Simulation summary

r2SCAN meta-GGA gives RuRhAu₂ intermetallic (space group I4̄m2) a formation energy of 0.33 eV per atom. evGW@r²SCAN gives the cesium aluminum sulfide CsAlS₂ (space group C2/c) a theoretical band gap of 6.06 eV. HSE06 hybrid DFT gives TiRh₂Al₃ intermetallic (space group P4/mmm) a volume of 14.1 Å³ per atom. r2SCAN meta-GGA predicts that CaIn₂O₄ (calcium indate) (space group Cmcm) has a static dielectric constant of 18.0. DFT (PBEsol) predicts that Li₂GeSe₂Te (space group Imm2) (-1.5% equibiaxial strain in (001)) has an energy relative to the unstrained cell of 1.405 meV/atom and a mean in-plane stress, positive in tension of -0.601 GPa. HISS gives the hafnium tantalum tungsten silicide Hf₄TaW₃Si₄ (space group I4̄2m) (-2.25% (001) biaxial strain, out-of-plane dimension fixed) an energy relative to the unstrained cell of 28.32 meV/atom and a mean in-plane stress, positive in tension of -12.65 GPa. HSE06 hybrid DFT gives Hf4CuGa (space group I422) a density of states within about 0.2 eV of the Fermi level of 0.572 states/eV per atom, a shear modulus (Hill average) of 45.46 GPa, a Young's modulus (Hill average) of 121.0 GPa, an elastic constant C11 of 194.8 GPa, an elastic constant C12 of 75.55 GPa and an elastic constant C13 of 90.01 GPa. r2SCAN meta-GGA gives WO₃ (tungsten(VI) oxide) (space group P4/nmm) a theoretical band gap of 0.94 eV. As measured, WO3 (P21/c) has a band gap of 2.6 eV (n-type).